| compound | symmetry | case | theory | remark | result |
|---|---|---|---|---|---|
| tungsten | Im3̄m, #229 | vacancy-assisted aluminum migration, substituting for W, as a complex with a vacant W site | r2SCAN | this method missed its lab check on differences between solutes | activation energy of diffusion with equilibrium vacancies 5.49 eV; activation energy of diffusion at a fixed vacancy concentration 1.88 eV |
| t-ZrO₂ (101) slab in vacuum (P42/nmc, 6 cation layers) | - | indexed on a 3.6 × 3.6 × 5.2 Å cell, 1×2 cell, bare, doped with 2 Y for Zr and 1 O vacancy per 91 Å² cell, dopants in the outermost cation layer | r2SCAN on r2SCAN+rVV10 geometries | not checked against measurements | solution energy (taking up bixbyite Y2O3 and giving off monoclinic ZrO2) -0.837 eV per Y; change on doping in the vacuum-level step (face near the dopants minus far face) -0.40 eV |
| Ge on Sn's site beside a vacancy of S in free-standing monolayer 1T-SnS2 | - | - | r2SCAN+rVV10 | a lower bound, as the guest's own compounds aren't counted; not checked against measurements | formation energy when neutral (Sn-rich, with Ge from diamond-structure Ge) 1.93 eV; formation energy when neutral (S-rich, with Ge from diamond-structure Ge) 1.24 eV |
| CHNH* → CH* + NH* step on ruthenium/silicon-terminated CsCl-type RuSi(110) | - | - | optB88-vdW//rev-vdW-DF2 | the same calculation in rev-vdW-DF2 missed its lab check | activation barrier from the adsorbed reactant 1.21 eV |
| amorphous SiO2 with 4.1 OH per nm² | - | bis(2,4-dimethylpentadienyl)ruthenium adsorbed on a full inhibitor layer of (dimethylamino)trimethylsilane (bound by SiMe3(NMe2) + H* → SiC3H9* + C2H7N; 2.8 per nm²), 1.45 nm² cell | ωB97M-V//r2SCAN+rVV10 | not checked against measurements; one patch of a glass that a learned potential made; the slab has a lower form | molecular adsorption energy (negative if bound) -0.71 eV |
| a-C:H (36 at.% H, C₉₆H₅₄) | - | one triplet O2 molecule | transition-state theory on r2SCAN on r2SCAN+rVV10 geometries | not checked against measurements; the glass is a bond-switching model; the search can miss sites where the gas takes an electron or reacts; uncertain by an order of magnitude or more; a real film may be far more permeable; in some cells a lower path may be missing, or another electronic state may be lower, or the top is approximate, as no saddle converged | log10 of the permeability in mol/(m s Pa) (dilute gas, 200 °C, median over 5 cells) -32.1; log10 of the permeability in mol/(m s Pa) (dilute gas, 400 °C, median over 5 cells) -27.0 |
| MeSO3H adsorbed on Ru(0001), with a full layer of H in fcc hollows | - | molecular adsorption, coverage 0.99 nm⁻² | vdW-DF2 | not checked against measurements | adsorption energy (negative if bound) -0.35 eV |
| amorphous HfO2 with 6.7 OH per nm² | - | HfCl4 adsorbed on a full inhibitor layer of acetylacetone (enol) (bound by Hacac + OH* → C5H7O2* + H2O; 3.3 per nm²), 1.19 nm² cell, gas at 10 Pa | transition-state theory on HSE06-D3(BJ)//r2SCAN+rVV10 | not checked against measurements; one patch of a glass that a learned potential made; the adsorbed precursor has a lower state, perhaps behind a barrier; with estimated vibrations | log10 of the equilibrium fractional coverage by the intact molecule, ignoring reactions (250 °C) -8.3 |
| gas-phase reaction ZnHBr → Zn + HBr | - | - | ωB97M(2)//PBE0-D3(BJ) | not checked against measurements; the program warned about an electronic state | activation enthalpy at 298 K (one step) 288.9 kJ/mol |
| bare InP(110) | - | C atom (bonded to O and 2 C; one of 2 alike) of intact adsorbed acetylacetone (enol), coverage 0.68 per nm² | r2SCAN ΔSCF on r2SCAN+rVV10 geometries | not checked against measurements | initial-state part of the C 1s shift (relative to C bonded to O and 2 C in gaseous Hacac, 1.25, 1.43 and 1.50 Å from its heavy neighbours) 1.57 eV |
| RhH(CO)₃ + NH₃ → RhH₂(NH₂)(CO)₃ (gas phase, oxidative addition) | - | - | ωB97X-D3(BJ) | - | Hirshfeld charge on the Rh in the product 0.27 e |
| cleavage of chlorine from surface-bound Ta(CH₃)Cl, with Ta(CH₃) and Cl both staying adsorbed, on TaSi₂(101̄2) terminated by silicon | - | - | RPBE//rev-vdW-DF2 | - | activation barrier from the adsorbed reactant 0.63 eV |
| the gas-phase dissociation Lu(OH)2⁺ → Lu(OH) + OH⁺ | - | - | ωB97M-V//ωB97X-D3(BJ) | not checked against measurements | dissociation energy at 0 K 11.31 eV |
| CaSi2 | R-3m | interstitial Ca | r2SCAN + transition-state theory with r2SCAN vibrations | this method missed its lab check on diffusion in compounds; a lower path may exist | log10 of the defect's own diffusion coefficient in cm²/s at 300 °C (along c) -24.6 |
| gaseous Ti(vinyl)Cl3 | - | name: trichloro(vinyl)titanium | r2SCAN-D4//ωB97X-D3(BJ) | not checked against measurements | vertical ionization energy 10.23 eV; adiabatic ionization energy (the cation is rearranged) 9.10 eV; vertical electron affinity 1.66 eV; adiabatic electron affinity 2.09 eV; anion vertical detachment energy 2.40 eV |
| cyclo[C(CH₂CH₃)CH₂CH₂CH₂CH](ads) on Mo(110) | - | - | optB88-vdW//rev-vdW-DF2 | the same calculation in rev-vdW-DF2 missed its lab check | adsorption energy (negative if bound) -1.62 eV; formation energy (against CH4(g) and H2(g)) 4.26 eV |
| Sc at the Σ5 (210)[001] symmetric tilt grain boundary in fcc Cu | - | 1.17 solute atoms/nm² | PBEsol | the same calculation in r2SCAN missed its lab check | segregation energy from its most stable site in bulk Cu (negative if bound) (most stable site) -0.87 eV |
| tetragonal (P42/nmc) HfO₂ doped with 6.25 at.% Ce (cation basis) | - | in-plane lattice fixed to the polar phase's (001) plane at -3% biaxial strain, most stable orientation of this phase, one Hf₃₀Ce₂O₆₄ special quasirandom structure | HSE06 on r2SCAN+rVV10 geometries | not checked against measurements | highest filled level relative to the polar Pca21 film's (aligned at the anions) -0.12 eV; lowest empty level relative to the polar Pca21 film's (aligned at the anions) -0.01 eV |
| zinc-blende GeSi | - | nickel in an interstitial position (Niᵢ), ordered phase of the alloy, minimum-energy defect configuration at each q | DD-r2SCAN | not checked against measurements | relaxation volume (charge 0) 5.5 Å³; slope of the formation energy with tensile biaxial strain in the (001) plane (charge 0) -39 meV/%; slope of the formation energy with tensile strain under uniaxial stress along [110] (charge 0, minimum over orientations) -28 meV/%; slope of the formation energy with tensile strain under uniaxial stress along [110] (charge 0, maximum over orientations) -10 meV/% |
| polar o-Hf₀.₅Zr₀.₅O₂ with 6.25% of the cations replaced by Al and 1.56% of the O sites left vacant as compensation | - | ε = -1% (biaxial), (001) film, Hf₁₅Zr₁₅Al₂O₆₃ SQS supercell, uniform P reversal, spacer and polar layers trading places | HSE06 on r2SCAN+rVV10 geometries | not checked against measurements | switching barrier 37.2 meV per formula unit |
| gas-phase ion-pair formation e⁻ + Ta(NtBu)(NEt2)2 → Ta(NEt2)2⁺ (rearranged) + NtBu⁻ + e⁻ | - | - | r2SCAN-D4//ωB97X-D3(BJ) | not checked against measurements; a ground state's spin is unsure | thermochemical threshold energy at 0 K 10.99 eV |
| H-terminated Ge(001)-(2×1) | - | band of the wag of GeH2 bonded to two Ge (mixed with the twist of GeH2 bonded to two Ge; 2 modes per cell) at the reacting site before the step H* + H* → H2(g) (with both atoms from the first of two neighbouring top atoms that aren't dimerised (GeH-H and GeH-H); each site atom also has an outer H), cell area 2.6 nm² | r2SCAN+rVV10 | - | harmonic wavenumber of the band's lowest mode 575 cm-1; harmonic wavenumber of the band's highest mode 584 cm-1 |
| GeHfMo | Pnma, #62 | DFT-r2SCAN optimised structure, b0 < a0 < c0 | PBEsol + Boltzmann transport with a constant relaxation time | the same calculation in r2SCAN missed its lab check on Hall coefficients for a constant mean free path; a component's sign depends on the scattering that is assumed | ordinary weak-field Hall coefficient at 295 K (negative if electron-like) (field along a) -2.77 ×10⁻¹⁰ m³/C; ordinary weak-field Hall coefficient at 295 K (negative if electron-like) (field along b) -6.09 ×10⁻¹⁰ m³/C; ordinary weak-field Hall coefficient at 295 K (negative if electron-like) (field along c) -0.866 ×10⁻¹⁰ m³/C; ordinary weak-field Hall coefficient at 295 K (negative if electron-like) (averaged over directions) -3.24 ×10⁻¹⁰ m³/C |
| gas-phase reaction Rh(iPr-amd)(CO)2 → Rh(iPr-amd)(CO) + CO | - | iPr-amd: N,N'-diisopropylacetamidinato | a collision-limit estimate on CCSD(T)//PBE0-D3(BJ) | not checked against measurements | log10 of an upper bound on the high-pressure rate constant in s⁻¹ (200 °C) -5.7; log10 of an upper bound on the high-pressure rate constant in s⁻¹ (300 °C) -1.5; log10 of an upper bound on the high-pressure rate constant in s⁻¹ (400 °C) 1.4 |
| clean TiN(100) surface | - | reaction ZrCl4 → ZrCl3* + Cl* at a full inhibitor layer of butanethiol (bound by BuSH → C4H9S* + ½ H2; 5.6 per nm²), 1.78 nm² surface unit cell, gas-phase pressure of 10 Pa | transition-state theory on rev-vdW-DF2//r2SCAN+rVV10 | not checked against measurements; from a constrained structure, not a true saddle; other bonds change too; the inhibitors move aside, over an unknown barrier; the reference layer relaxed to a lower form; the top may be a constrained point on the way into the layer; with estimated vibrations | log10 of the net rate per site in s⁻¹, ignoring competing reactions (150 °C) -34.9; log10 of the net rate per site in s⁻¹, ignoring competing reactions (250 °C) -28.2; log10 of the net rate per site in s⁻¹, ignoring competing reactions (350 °C) -23.7 |
| the reaction CHNH2* → CHNH* + H* on Mo/Si-terminated tetragonal MoSi2(110) | - | - | rev-vdW-DF2 | this method missed its lab check | activation barrier from the adsorbed reactant 0.94 eV |
| gas-phase reaction TiF4 + H2O → TiF3(OH) + HF | - | - | ωB97M-V//PBE0-D3(BJ) | not checked against measurements | reaction enthalpy at 298 K 39.2 kJ/mol; Gibbs energy of reaction at 298 K and 1 bar 32 kJ/mol; Gibbs energy of reaction at 500 K and 1 bar 27 kJ/mol; Gibbs energy of reaction at 700 K and 1 bar 22 kJ/mol |
| one Ru atom on free-standing nanoporous graphene with a H-terminated one-ring pore (6 C atoms removed, 6 rim atoms each bonded to one H) | - | - | rev-vdW-DF2 on r2SCAN+rVV10 geometries | not checked against measurements; a lower path may be missing; an electronic state is unsure; a trap on the path costs more to leave | barrier to pass through the sheet from where it lands 0.90 eV |
| H at an interstitial site in amorphous In-Ga-Zn oxide (In:Ga:Zn = 1:2:1 at. ratio) | - | averaged over samples | HISS | a learned potential made the glass; the activation energy is too high, to judge by measurements | long-range migration barrier from the deepest site (charge +1) 1.42 eV |
| InGaZnO₄ in the amorphous phase | - | H atom (of a hydroxyl; nearest O at 0.973 and 1.95 Å; its O has Zn at 2.02 Å (which has 5 O), Zn at 2.06 Å (5 O), In at 2.22 Å (6 O)) at interstitial H (charge -1; as a hydroxyl; nearest metals Zn at 2.4 Å, Zn at 2.5 Å, Ga at 2.5 Å, Ga at 2.5 Å and In at 2.8 Å) | HSE06 on r2SCAN geometries | such values missed their lab check, which had only other elements; a learned potential made the glass; metals trap two of the electrons, and in HSE06 such forms are almost never as stable as charge +1 | quadrupole coupling C_Q of ²H 0.266 MHz; field-gradient asymmetry η 0.04 |
| W substituting for Ti at the (131) twin boundary in C54 TiSi2 | - | one solute atom per 0.73 nm², with a the shortest axis and c the longest | r2SCAN | not checked against measurements | Rice-Wang change in the work of separation per solute atom (negative if embrittling) (solute at its most stable site on either fracture surface) -0.11 eV; change in the work of separation per area (solute at its most stable site on either fracture surface) -0.02 J/m²; free-surface segregation energy from a substitutional site in bulk TiSi2 (negative if bound) (solute at its most stable site on either fracture surface) -0.02 eV |
| ReO₂Cl + O⁻ channel of DEA to gaseous ReO₃Cl | - | - | CCSD(T)//ωB97X-D3(BJ) | not checked against measurements; some of this molecule's thresholds have a large triples correction | thermochemical threshold energy at 0 K 4.51 eV |